compound & space group & system & method & a-axis phonon thermal conductivity κ$_{ph}$ [W/(m·K)] & LTC along the b-axis [W/(m·K)] & lattice thermal conductivity along the c axis [W/(m·K)] \\
\hline
CuTaS3 & Pnma & at 300 K & DFT-r2SCAN & 3.8 & 15 & 4.0 \\
Ba2YInO5 & Cmc21 & at 600 K & DFT-r2SCAN & 2.1 & 1.2 & 1.0 \\